Calculated properties

r2SCAN+rVV10 predicts that Ag2CaTe2 (P-3m1) has a net magnetic moment of 0.00 μB/atom. r2SCAN+rVV10 predicts that Be4Ni3Co (Im-3m) has a net magnetic moment of 0.00 μB/atom. r2SCAN+rVV10 gives cadmium diarsenide (CdAs2) (P4_12_12) a net magnetic moment of 0.00 μB/atom. r2SCAN+rVV10 gives digallium pentatelluride (Ga2Te5) (Pnnm) a net magnetic moment of 0.00 μB/atom. r2SCAN meta-GGA gives Zn4H2SCl4 (Cmc2_1) a net magnetic moment of 0.00 μB/atom. r2SCAN+rVV10 gives InZn2NS2 (Imm2) a net magnetic moment of 0.00 μB/atom. HSE06 hybrid DFT predicts that ordered GeSe0.5S0.5 (R3m) has a net magnetic moment of 0.00 μB/atom. r2SCAN meta-GGA predicts that Nb2O3F3 (C2/c) (remark: the magnetic order is undecided) has a net magnetic moment of 0.10 μB/atom. HSE06 hybrid DFT predicts that cadmium(II) selenide (CdSe) (P4_2/mnm) has a net magnetic moment of 0.00 μB/atom. r2SCAN meta-GGA predicts that ScTiAl6 (Fm-3m) has a net magnetic moment of 0.00 μB/atom. r2SCAN meta-GGA gives Zr3ON (R-3) a net magnetic moment of 0.00 μB/atom. r2SCAN meta-GGA predicts that Tc2MoTa2 (Cmmm) has a net magnetic moment of 0.00 μB/atom. r2SCAN meta-GGA gives AcBaN4 (C2/m) a net magnetic moment of 0.00 μB/atom. r2SCAN+rVV10 predicts that Be2SiTe4 (I-4) has a net magnetic moment of 0.00 μB/atom. r2SCAN meta-GGA predicts that Pd3TeO6 (C2/m) has a net magnetic moment of 0.00 μB/atom. r2SCAN meta-GGA predicts that ScCa7As2 (R-3m) (remark: the magnetic order is undecided) has a net magnetic moment of 0.10 μB/atom. r2SCAN+rVV10 gives CaCd2Sb2 (P-3m1) a net magnetic moment of 0.00 μB/atom. r2SCAN meta-GGA gives lanthanum dodecaboride (LaB12) (Fm-3m) a net magnetic moment of 0.00 μB/atom. DFT (PBEsol) gives BaPo (Fm-3m) a net magnetic moment of 0.00 μB/atom. r2SCAN meta-GGA predicts that VRuO4 (P2_1) has a net magnetic moment of 0.00 μB/atom. r2SCAN meta-GGA predicts that InCu2La2 (P4/mbm) has a net magnetic moment of 0.00 μB/atom. HSE06 hybrid DFT gives Sn5HfCa3Sr3O18 (P2_1/m) a net magnetic moment of 0.00 μB/atom. r2SCAN meta-GGA predicts that RhIrP (F-43m) has a net magnetic moment of 0.00 μB/atom. r2SCAN0 gives Be3Lu4O9 (P2_1/c) a net magnetic moment of 0.00 μB/atom. r2SCAN meta-GGA gives CsGaP2 (P212121) a net magnetic moment of 0.00 μB/atom. r2SCAN meta-GGA predicts that YZr3Ni5Sb5 (P1) has a net magnetic moment of 0.00 μB/atom. r2SCAN meta-GGA gives WN (Pm-3m) a net magnetic moment of 0.00 μB/atom. r2SCAN meta-GGA gives GaMgLi2 (P4/nmm) a net magnetic moment of 0.00 μB/atom. r2SCAN meta-GGA gives Au3Ag3Ge10P12 (R3m) a net magnetic moment of 0.00 μB/atom. r2SCAN+rVV10 gives BiHf2 (I4/mmm) a net magnetic moment of 0.00 μB/atom. r2SCAN meta-GGA gives ScYCa4N4 (R3m) a net magnetic moment of 0.00 μB/atom. r2SCAN+rVV10 gives Hf4GeN3 (P6_3/mmc) a net magnetic moment of 0.00 μB/atom.